Ba₂Zn₄AlGaCd₂ (Amm2); PBEsol (remark: without LO-TO splitting); highest optical phonon frequency at Γ 224 1/cm
Hf₂Ti₂As (P3̄m1); MACE-MPA-0 (machine-learned potential) (remark: without LO-TO splitting); highest optical phonon frequency at Γ 209 1/cm
Sn₂PbSi (P6̄m2), -1% [0001] uniaxial strain; r2SCAN (remark: without LO-TO splitting); highest optical phonon frequency at Γ 413 1/cm
YNbO₄ (P2/c), -1.2% [100] uniaxial strain; HISS (remark: without LO-TO splitting); highest optical phonon frequency at Γ 854 1/cm [expt.: unstrained YNbO4 (M fergusonite (monoclinic), C2/c): highest zone-centre phonon = 832 cm⁻¹ (Raman-active modes only, Raman spectroscopy)]
CsMgCuSe₂ (Cmme); PBEsol (remark: without LO-TO splitting); highest optical phonon frequency at Γ 335 1/cm
W₂RuNi (Pmm2), +1% [001] uniaxial strain; HSE06 (remark: without LO-TO splitting); highest optical phonon frequency at Γ 234 1/cm
TiPt₆Pd (P4/mmm), (001)-plane biaxial strain: -2%; MACE-MPA-0 (machine-learned potential) (remark: without LO-TO splitting); highest optical phonon frequency at Γ 201 1/cm
PdNi2AgCu2 (Cmmm); HSE06 (remark: doubtful; without LO-TO splitting); highest optical phonon frequency at Γ 260 1/cm
In2AlP2As (P3m1), -3% biaxial strain in the (0001) plane; PBEsol (remark: without LO-TO splitting); highest optical phonon frequency at Γ 432 1/cm
Ga₅AlP₄As₂ (Pmm2); r2SCAN (remark: without LO-TO splitting); highest optical phonon frequency at Γ 436 1/cm
LuInAl₂O₆ (P3̄m1); SevenNet-l3i5 (machine-learned potential) (remark: without LO-TO splitting); highest optical phonon frequency at Γ 746 1/cm
Ca₃GeO₅ (P4̄3m), lattice fixed to that of Sr₃GeO₅; r2SCAN (remark: without LO-TO splitting); highest optical phonon frequency at Γ 707 1/cm